DFT results

Crystal & Symmetry & Case & Functional & Remark & Result \\
\hline
In5GaSb6 & C2 & (100) surface, 13.7 Å film & HSE & - & theoretical band gap E$_{g}$ 1.01 eV \\
Ni$_{2}$AuIn$_{4}$ (10-11) surface & R-3m, #166 & 3.6 Å thick layer & r²SCAN & - & specific surface energy 0.82 J/m^2 \\
Cr$_{3}$C$_{2}$ (110) surface & Cmcm, #63 & 5.3 Å thick layer & SevenNet-0 (machine-learned potential) & - & specific surface energy 2.87 J/m^2 \\
D022 NbAl3 & I4/mmm & In substituting for Al (site 2 of 2), 2.08% In & GGA-PBEsol & - & density of states within about 0.4 eV of the Fermi energy 0.175 states/eV per atom \\
WPd9Zn2 & P4/mmm & Au substituting for Pd (site 3 of 4), 2.78% Au & HSE & - & density of states within about 0.4 eV of the Fermi energy 0.358 states/eV per atom \\
V3GaO8 & P1 & - & r²SCAN & - & maximum spin magnetic moment on a single atom 0.768 μ_B \\
Rb$_{2}$PtAs$_{2}$ (100) surface & Cmcm, #63 & 13.2 Å thick layer & GGA-PBEsol & - & specific surface energy 0.27 J/m^2 \\
Au$_{8}$Ag$_{3}$In$_{2}$ (110) surface & Cmmm, #65 & 21.0 Å thick layer & GGA-PBEsol & - & work function φ 4.69 eV \\
ScRhCoIn & F-43m & (110) surface, 6.6 Å film & HSE & doubtful & density of states within about 0.2 eV of the Fermi energy 0.386 states/eV per atom \\
In$_{2}$AlPAs$_{2}$ (100) surface & I-4m2, #119 & 6.2 Å thick layer & GGA-PBEsol & - & specific surface energy 0.72 J/m^2 \\
InGa$_{6}$P$_{4}$As$_{3}$ & Cm, #8 & neutral point defect Va$_{As}$ (site 3 of 3), vs. pure elements, 42 atoms/cell & r²SCAN & doubtful & formation energy E$_{f}$ 3.81 eV \\
Sr$_{3}$LaIn$_{4}$ & P4/mmm, #123 & - & HSEsol & - & theoretical band gap E$_{g}$ 0.00 eV \\
Ta2PdSe6 & C2/m & - & BEEF-vdW & - & density of states within about 0.4 eV of the Fermi energy 0.182 states/eV per atom \\
RuCuGa$_{2}$ (110) surface & P4/mmm, #123 & 4.4 Å thick layer & r²SCAN & - & density of states within about 0.2 eV of the Fermi energy 0.573 states/eV per atom \\
TiSn2Pt2Se10 & P3m1 & Nb substituting for Pt (site 1 of 2), 1 in 6 & rVV10 & - & maximum spin magnetic moment on a single atom 0.422 μ_B \\
CsBr$_{2}$ & C2/m, #12 & - & GGA-PBEsol & - & incompressibility 10 GPa \\